| Compound | Space group | System | Method | Result |
|---|---|---|---|---|
| Sc5AlN6 | P-3m1 | - | PET-OMAD-S (machine-learned potential) | K0 203 GPa |
| tetragonal PbSrP | P4/nmm, #129 | - | r²SCAN | atomic volume 30.2 Å^3/atom |
| rhombohedral W3V2Hf2 | R-3m, #166 | cell parameters taken from Ti2V2W3 | r²SCAN | mean NN distance 2.609 Å; average Hf-site bond length (14 nearest neighbors) 2.893 Å |
| ZnInGaTe4 | I-4 | - | HSE06 | theoretical band gap 1.80 eV |
| Au4GaAl3 | P4/mmm | - | MS1 | E_f -0.34 eV per atom |
| rhombohedral YCd2PO6 | R-3, #148 | - | GGA-PBEsol | atomic volume 11.1 Å^3/atom |
| tetragonal Mo2CaO4 | I41/amd, #141 | - | WC | theoretical band gap 0.00 eV |
| tetragonal InAlO2 | I4mm, #107 | uniaxial strain ∥ [110]: +1% | HSE06 | theoretical min. direct gap 3.434 eV |